DFT results

formula  symmetry  theory  result  measured
Ba2Au  R-3m  DFT (r2SCAN)  density 5.19 g/cm³; cohesive energy 3.05 eV/atom; states at Fermi level 1.00 per eV per atom  -
BiVO4  I4/mcm  DFT (PBE)  density 6.86 g/cm³; energy above competing phases 126 meV/atom; cohesive energy 5.25 eV/atom  BiVO4 (pucherite, Pbcn): density 6.63 g/cm³ (calculated from unit cell, X-ray)
Cu2HfS2Cl2  P-3m1  r2SCAN+rVV10  density 5.25 g/cm³; energy above competing phases 101 meV/atom; cohesive energy 4.55 eV/atom  -
YCo3Zn2  P6/mmm  DFT (r2SCAN)  density 7.46 g/cm³; cohesive energy 3.71 eV/atom; states at Fermi level 0.343 per eV per atom  -
K4(CO3)(O2)  P-1  DFT (PBEsol)  density 2.30 g/cm³  -
FeTiO3  P-31c  r2SCAN+U  density 4.71 g/cm³; energy above competing phases 66 meV/atom  FeTiO3 (ilmenite, R-3): density 4.72 g/cm³ (from specific gravity)
Fe3Sb4O6F6  R3m  r2SCAN+U  density 5.04 g/cm³; energy above competing phases 7 meV/atom  -
Li3Ti3As4  P-3m1  DFT (r2SCAN)  density 4.85 g/cm³; energy above competing phases 116 meV/atom; cohesive energy 3.87 eV/atom; states at Fermi level 0.30 per eV per atom  -
gamma-TeO2  -  DFT (r2SCAN)  density 5.57 g/cm³; energy above competing phases -64 meV/atom; cohesive energy 3.71 eV/atom  TeO2 (P41212): cohesive energy 241.8 kcal/mol, or 3.495 eV per atom; TeO2 (paratellurite, P41212): density 6.018 g/cm³ (298 K, X-ray diffraction)
CeTa4B5  Cmcm  DFT (PBE)  density 11.83 g/cm³; energy above competing phases 16 meV/atom; cohesive energy 7.54 eV/atom; states at Fermi level 0.47 per eV per atom  -
delafossite YCuO2  R-3m  DFT (PBE)  density 4.90 g/cm³; energy above competing phases -1 meV/atom; cohesive energy 5.87 eV/atom  -
Sc2TeI2  R-3m  r2SCAN+rVV10  density 5.16 g/cm³; cohesive energy 4.09 eV/atom; states at Fermi level 0.52 per eV per atom  -
LaIn2  P6/mmm  DFT (r2SCAN)  density 7.21 g/cm³; energy above competing phases 16 meV/atom; cohesive energy 3.56 eV/atom; states at Fermi level 0.54 per eV per atom  -
Na5Ag2F8  Cmmm  DFT (r2SCAN)  density 3.95 g/cm³; cohesive energy 3.59 eV/atom; states at Fermi level 0.05 per eV per atom  -
LiMnSi2O6  P21/c  r2SCAN+U  density 3.46 g/cm³; energy above competing phases 14 meV/atom  -
Ca5MgB2N6  Cmmm  DFT (r2SCAN)  density 2.80 g/cm³; cohesive energy 5.00 eV/atom  -
TlLuO2  P-3m1  r2SCAN+rVV10  density 10.39 g/cm³; cohesive energy 5.82 eV/atom  -
Cr11WO18  P3  r2SCAN+U  density 5.83 g/cm³; energy above competing phases 34 meV/atom  -
LiCoVSiO6  C2  r2SCAN+U  density 3.54 g/cm³; energy above competing phases 39 meV/atom  -
Ni2F5  C2/c  r2SCAN+U  density 4.52 g/cm³; energy above competing phases 69 meV/atom  -
RbMgH3  Pm-3m  DFT (r2SCAN)  density 2.72 g/cm³; energy above competing phases 8 meV/atom; cohesive energy 2.22 eV/atom  -
BaAg2As2  I4/mmm  hybrid DFT (HSE06)  density 7.08 g/cm³; energy above competing phases -2 meV/atom  -
Gd3Al2C2N2  R-3m  DFT (r2SCAN)  density 7.59 g/cm³; energy above competing phases -20 meV/atom; cohesive energy 5.93 eV/atom; states at Fermi level 0.14 per eV per atom  -
MnReBr2Cl4  C2  r2SCAN+U  density 4.11 g/cm³; energy above competing phases -21 meV/atom  -